DFT results

1. V5Mo2, (100)-oriented film, approximately 9 Å thick, {332} in cubic notation, with tantalum replacing the outermost vanadium: DFT-HSE06 calculated band-gap energy 0.00 eV
2. Y2H2BrI3 (No. 156), neutral vacancy on the H sublattice (site 1 of 2), supercell size: 32 atoms: r²SCAN-L cell spin magnetic moment 1.006 μ_B, largest single-site spin moment (m_max) 0.175 μ_B
3. B3PAsSb (No. 8), (010) slab, slab thickness = 8.5 Å: SCAN (remark: doubtful: it includes the strain energy of another functional's geometry) γ_surf 1.48 J m-2
4. Cd2Zn5S6Se (No. 160), neutral Cd-on-Zn antisite defect (site 1 of 5), 42-atom cell, chemical potentials of the pure elements: DFT-r2SCAN ΔEf 0.34 eV
5. Cd3Zn3Te2S2Se2 (No. 8): r²SCANh calculated band-gap energy 1.33 eV
6. Mo3VSe8 (No. 25), neutral vacancy on the Mo sublattice (site 3 of 3), supercell size: 24 atoms: DFT (LDA) DOS within ~0.4 eV of EF 0.653 states/eV per atom
7. MnFeSi2 (No. 225), Re-on-Mn substitution, site fraction 1/8: DFT-r2SCAN DOS within ~0.4 eV of EF 0.691 states/eV per atom
8. ScAu4 (I4/m): HISS+SOC atomic volume 17.5 Å^3/atom
9. stannite Cu2ZnSnS4, Se-on-Cu substitution, site fraction 1/10: DFT-r2SCAN lattice constant c 11.09 Å, mean dopant–neighbour distance over the 4 closest atoms 2.667 Å, relative change in volume per atom 1.749 %
10. HfTaSe3Te (No. 156): r²SCAN+D3(BJ) DOS within ~0.4 eV of EF 0.355 states/eV per atom
11. Nb2MoSe2Te4 (No. 156), P-on-Se substitution (site 1 of 2), site fraction 1/8: DFT (LDA) (remark: doubtful: the cells may differ in a second way, such as a distortion that only some of them made, so their differences needn't come from the stated change) DOS within ~0.4 eV of EF 0.670 states/eV per atom
12. PdNiCu4 (No. 123), (110) slab, slab thickness = 9.4 Å: DFT-HSE06 calculated band-gap energy 0.00 eV
13. VSnS3Se (No. 46): PET-OMat-S (machine-learned potential) ΔEf -0.53 eV atom⁻¹
14. Ce2Pd2Cd (No. 127), (100) slab, slab thickness = 3.8 Å: PBEsol+SOC γ_surf 1.35 J m-2
15. tetragonal BaMoO4, Rh-on-Mo substitution, site fraction 1/4: DFT-PBEsol substitutional energy 8.16 eV
16. Al2BiSbO8 (Cmmm): PBE0-1/3 (remark: doubtful) calculated largest spacing between adjacent energy levels near the Fermi level 3.667 eV
17. PrNi4Cd (No. 216), neutral Pr-on-Cd antisite defect, supercell size: 24 atoms: DFT-PBEsol DOS within ~0.4 eV of EF 1.871 states/eV per atom, degree of spin polarisation around EF 69.92 %, cell spin magnetic moment 8.216 μ_B, largest single-site spin moment (m_max) 1.914 μ_B
18. Zr5S2 (No. 2), neutral H in an interstitial position, supercell size: 28 atoms: DFT-PBEsol DOS within ~0.4 eV of EF 0.703 states/eV per atom
19. zinc-blende BePo, (110) slab, slab thickness = 12.3 Å: TASK calculated band-gap energy 2.48 eV
20. Pb4SnSe4Te (No. 8), neutral vacancy on the Pb sublattice (site 2 of 4), 30-atom cell, chemical potentials of the pure elements: optB86b-vdW (remark: doubtful: it includes the strain energy of another functional's geometry) ΔEf 2.14 eV
21. Ag2GeSeTe2 (Cm), Sb substituting for Te, 1 in 12: DFT-r2SCAN lattice parameter along the a axis 7.517 Å, b 13.19 Å, lattice constant c 7.101 Å, mean dopant–neighbour distance over the 4 closest atoms 2.678 Å, relative change in volume per atom -0.274 %
22. GdAgCu4 (No. 216), neutral Ag-on-Cu antisite defect, supercell size: 24 atoms: DFT-PBEsol avg. 1NN radial relaxation around the defect (+ outward, − inward) 0.062 Å, largest atomic shift in the host crystal 0.071 Å
23. VCuGa2 (No. 123), neutral Ga-on-vanadium antisite defect, supercell size: 32 atoms: WC DOS within ~0.4 eV of EF 0.491 states/eV per atom
24. Pt2GeBi (No. 57), (010) slab, slab thickness = 10.9 Å: DFT-HSE06 work function φ 4.41 eV